| Compound | Symmetry | System | Method | Remark | Result |
|---|---|---|---|---|---|
| dissociation of adsorbed SiH$_2$Cl$_2$ into adsorbed SiH$_2$Cl and an adsorbed Cl atom on Ni-terminated δ-Ni$_2$Si(100) (axes b < a < c) | - | - | rev-vdW-DF2 | not checked against measurements | reaction energy at infinite separation of the adsorbed species -0.55 eV |
| amorphous mixed oxide of indium, gallium and zinc in the atomic proportions 2:1:1 | - | H atom (neighbours In at 1.74 Å (which has 4 O); nearest O at 2.37 and 2.73 Å) at interstitial H (charge -1; as H on metal; nearest metals In at 1.7 Å, Zn at 2.3 Å, Ga at 3.0 Å, In at 3.4 Å and In at 3.4 Å) | r2SCAN meta-GGA | such values missed their lab check, which had only other elements; a learned potential made the glass; usually not the lowest form at this charge | NQCC C_Q for ²H 0.060 MHz; asymmetry η$_Q$ of the quadrupole coupling tensor 0.10 |
| Cu incorporated at one Si lattice site in the surface plane of CoSi(100) with mixed Co–Si termination | - | - | BEEF-vdW on rescaled rev-vdW-DF2 geometries | the same calculation in rev-vdW-DF2 missed its lab check on pure metals | ΔE$_{seg}$ (this site minus the equivalent site at 4.4 Å depth) -0.12 eV |
| second transition state in the aqueous oxidation of the Si-Ge bond of Si(OSiH3)3-GeH3 (a cluster model of SiGe under its native oxide) by HO2⁻ | - | 3 further explicit waters, etchant at 1 mol/L, multistep oxidation; at this point: Ge-O forms, Si-Ge breaks, O-O breaks and H transfer | ωB97M-V/SMD//B3LYP-D4 | - | WBI(Si–Ge_leaving) 0.59; intrinsic atomic orbital partial charge on the central silicon atom 1.64 e; IAO atomic charge on the departing Ge atom 0.15 e |
| monoclinic hafnium(IV) oxide | #14 | Pb replacing Hf, charge -2, atom: O with 2 Hf at 1.95 to 2.05 Å and 1 Pb at 2.27 Å, 2.3 Å from the defect | r2SCAN ΔSCF | such values missed their lab check | ΔE$_B$(O 1s) relative to the same site in the perfect lattice -1.01 eV; O 1s core-level shift with respect to the site-averaged pristine bulk value -1.25 eV; O 1s initial-state CLS vs. the equivalent site in defect-free bulk -0.86 eV; final-state contribution to the O 1s core-level shift relative to the same site in the perfect crystal -0.15 eV |
| Al(CH$_3$)BrCl(ads) on Al$_3$Sc(111) with Al/Sc termination | - | - | r2SCAN+rVV10//rev-vdW-DF2 | the same calculation in rev-vdW-DF2 missed its lab check on binding energies; some starts fell apart, so it may be short-lived | harmonic free energy of adsorption at 10 Pa and 200 °C -0.60 eV; harmonic free energy of adsorption at 10 Pa and 300 °C -0.34 eV; harmonic free energy of adsorption at 10 Pa and 400 °C -0.08 eV |
| amorphous mixed oxide of indium, gallium and zinc in the atomic proportions 2:1:2 | - | Zn atom (bonded to 4 O; 3.72 Å from the defect) at an O vacancy holding two H (charge 0; as two H on metals; the missing O was bonded to 2 In and 2 Zn; nearest metals In at 2.2 Å, In at 2.2 Å, Zn at 2.6 Å, Zn at 3.1 Å and In at 3.7 Å) | LAK on r2SCAN geometries | such values missed their lab check; a learned potential made the glass | nuclear quadrupole coupling constant C_Q of ⁶⁷Zn 34.6 MHz |
| 4H-SiC | P63mc | Ga on Si's site, 4H polytype, hexagonal (h) Si site, charge -1 | PBEsol (partly with r2SCAN force constants) + T-matrix | not checked against measurements; the defect's scattering is probably a little low; a weak resonance can come from the cell's size; from a small supercell, whose images affect the defect strongly | resonant frequency of phonon–defect scattering 5.6 THz |
| the gas-phase ion-pair formation e⁻ + CoH2 → CoH⁺ + H⁻ + e⁻ | - | - | r2SCAN-D4//ωB97X-D3(BJ) | not checked against measurements | 0 K thermochemical limit for the reaction 9.77 eV |
| amorphous hydrogenated carbon (a-C:H) containing 36 at.% hydrogen (C$_{96}$H$_{54}$ model) | - | one H2 molecule, guest in the most stable position of one cell, its centre 2.67 Å from the nearest atom of the empty glass, nearest guest–host pair H–H at 2.69 Å | PBE0-D3(BJ) on r2SCAN+rVV10 geometries | not checked against measurements; the glass is a bond-switching model | solution energy E$_{sol}$ (gas-phase reference, negative = bound) -0.17 eV |
| aluminium | #225 | free-standing (111) nanofilm (thickness 0.69 nm), slab of 3 atomic layers, ordered Cl adlayer (7.3 atoms/nm²) on the top surface, 300 K, transport along [1$\bar{2}$1] | r2SCAN meta-GGA | not checked against measurements; partly reconstructed from the ideal cut; the adsorbed atoms are so close that they probably repel and overlap | ballistic electrical conductance per unit transverse length 13.2 G₀/nm; area-normalized ballistic conductance 1.48 ×10¹⁵ S/m²; ballistic G/A as a fraction of the bulk value 1.04; ratio of electrical conductivity to that of the bulk for a common constant relaxation time 0.898; ballistic conductance relative to the clean film along the same crystal direction 1.20 |
| c-elemental silicon | - | complex of a substitutional Au atom and a substitutional N atom, q = +1, point group Cs | r2SCAN meta-GGA | - | ⟨d(N–Si)⟩ (defect N, 3 neighbors, 64-site cell, 1 k-point) 1.859 Å; total spin magnetic moment 1 Bohr magnetons |
| gaseous HfCp(OH)2 | - | name: (cyclopentadienyl)dihydroxohafnium | ωB97M-V without VV10//ωB97X-D3(BJ) | - | permanent dipole moment (PDM) 0.22 D |
| amorphous InGaZnO$_4$ generated with a cooling rate of 3 K/ps | - | O atom (bonded to 1 In and 2 Ga; 3.22 Å from the defect) at an O vacancy (charge 0; the missing O was bonded to 2 In and 1 Zn; nearest metals Zn at 1.6 Å, In at 1.9 Å, In at 1.9 Å, Ga at 3.3 Å and Zn at 3.6 Å) | r2SCAN meta-GGA | not checked against measurements; a learned potential made the glass; with the core hole its sign may differ | O 1s binding energy shift in the initial-state approximation, relative to the O mean in the pristine film -0.27 eV; O 1s binding energy shift in the initial-state approximation, relative to the same atom without the defect -0.04 eV |
| indium gallium oxide (amorphous, 1 In per 2 Ga) | - | O atom (bonded to 3 Ga; 3.21 Å from the defect) at interstitial H (charge -1; as a hydroxyl; nearest metals Ga at 2.5 Å, In at 2.6 Å, Ga at 2.6 Å, In at 2.8 Å and Ga at 2.9 Å) | r2SCAN meta-GGA | such values missed their lab check; a learned potential made the glass; metals trap two of the electrons, and in HSE06 such forms are almost never as stable as charge +1; includes a lasting rearrangement of the glass | electric quadrupole coupling constant C_Q of the O-17 nucleus 3.53 MHz; asymmetry η$_Q$ of the quadrupole coupling tensor 0.34 |
| an antiparallel bilayer of PtS2 with its upper layer shifted 5/12 of the cell's long diagonal from AbC CbA stacking | - | at -4% biaxial strain, sites lettered from the bottom, anions in capitals, AbC AcB is at 1/3 | r2SCAN+rVV10 | not checked against measurements | stacking energy with respect to AbC AcB 9.37 meV per unit cell; interlayer gap Δz between the interfacial atomic planes 3.125 Å; dipole potential step (upper vacuum relative to lower vacuum) 48.7 mV |